Calculated properties

1. monoclinic InVO4 in C2/m, (110) surface: band alignment (HSE06, as a correction to r2SCAN) ΔEc vs cubic SiC (HSE06) 1.17 eV, HSE06 hole injection barrier from cubic SiC 1.28 eV, min(CBO, VBO) vs. cubic SiC (HSE06, most stable face) 1.17 eV